When AlCu<sub>4</sub>Sc in #216 is calculated with HSE06, the D(E) averaged from about 0.4 eV below to about 0.4 eV above E<sub>F</sub> is 0.217 states/eV per atom.

We ran HSE03 on the point defect Co<sub>Ni</sub> in NiYSi in #109 (1 in 10) and found that its D(E) averaged from about 0.4 eV below to about 0.4 eV above E<sub>F</sub> is 0.565 states/eV per atom.

We ran r2SCAN on a neutral Ta vacancy (next to 2 Mo, 6 Ta and 6 W) in Ta5W5Mo2 in C2/m (36-atom cell) and found that its D(E) averaged from about 0.4 eV below to about 0.4 eV above E<sub>F</sub> is 0.620 states/eV per atom.

We ran r2SCAN on a substitutional vanadium impurity at the Ta site in ReTaSi in #157 (1 in 9) and found that its D(E) averaged from about 0.4 eV below to about 0.4 eV above E<sub>F</sub> is 0.557 states/eV per atom.

We ran LAK on Mg7PbGe4 in Imm2 (middle pair) (remark: doubtful) and found that its D(E) averaged from about 0.4 eV below to about 0.4 eV above E<sub>F</sub> is 0.247 states/eV per atom.

When the point defect B<sub>i</sub><sup>0</sup> in Pd<sub>12</sub>FeTi<sub>3</sub> in #187 (48-atom cell) is calculated with r2SCAN, the D(E) averaged from about 0.4 eV below to about 0.4 eV above E<sub>F</sub> is 0.366 states/eV per atom, the spin polarization P close to the Fermi level is -26.98 % and the largest on-site spin moment is 3.620 Bohr magnetons.

We ran HSE03 on the point defect Pb<sub>Bi</sub> (site 2 of 2) in Bi<sub>3</sub>La<sub>4</sub>Te in #139 (16.7% Pb) and found that its D(E) averaged from about 0.4 eV below to about 0.4 eV above E<sub>F</sub> is 0.223 states/eV per atom.

When the point defect V<sub>Se</sub><sup>0</sup> in nickel selenide in #164 (36-atom cell) is calculated with HSE12s, the D(E) averaged from about 0.4 eV below to about 0.4 eV above E<sub>F</sub> is 0.545 states/eV per atom.

We ran optB88-vdW on the point defect V<sub>C</sub><sup>0</sup> in Sn<sub>2</sub>Si<sub>5</sub>C in #6 (32-atom cell) and found that its D(E) averaged from about 0.4 eV below to about 0.4 eV above E<sub>F</sub> is 0.200 states/eV per atom.

When the point defect Ag<sub>Al</sub> in D03-ordered triiron aluminide (1 in 8) is calculated with r2SCAN, the D(E) averaged from about 0.4 eV below to about 0.4 eV above E<sub>F</sub> is 0.755 states/eV per atom, the spin polarization P close to the Fermi level is -56.32 %, the total magnetic moment per cell is 61.15 Bohr magnetons and the largest on-site spin moment is 2.765 Bohr magnetons.

We ran r2SCAN on the point defect Nb<sub>Ta</sub><sup>0</sup> in NbTaSr<sub>2</sub>O<sub>6</sub> in #123 (40-atom cell) and found that its D(E) averaged from about 0.4 eV below to about 0.4 eV above E<sub>F</sub> is 0.251 states/eV per atom.

We ran LAK on SnGaMg<sub>14</sub> in #38 and found that its D(E) averaged from about 0.4 eV below to about 0.4 eV above E<sub>F</sub> is 0.347 states/eV per atom.

When Mo substituting for W in Ca2FeWO6 in R3 (1 in 4) is calculated with SOGGA (remark: doubtful), the D(E) averaged from about 0.4 eV below to about 0.4 eV above E<sub>F</sub> is 0.248 states/eV per atom, the spin polarization P close to the Fermi level is -96.08 %, the total magnetic moment per cell is 16 Bohr magnetons and the largest on-site spin moment is 3.713 Bohr magnetons.

We ran r2SCAN on Fe2Pt5Ni5 in C2/m and found that its D(E) averaged from about 0.4 eV below to about 0.4 eV above E<sub>F</sub> is 0.805 states/eV per atom, its spin polarization P close to the Fermi level is -58.10 % and its largest on-site spin moment is 3.340 Bohr magnetons.

When HfPt4In in P21/m is calculated with r2SCAN+SOC, the D(E) averaged from about 0.4 eV below to about 0.4 eV above E<sub>F</sub> is 0.354 states/eV per atom.

When Ti3Zn2Ga in C2/m is calculated with LDA, the D(E) averaged from about 0.4 eV below to about 0.4 eV above E<sub>F</sub> is 0.908 states/eV per atom.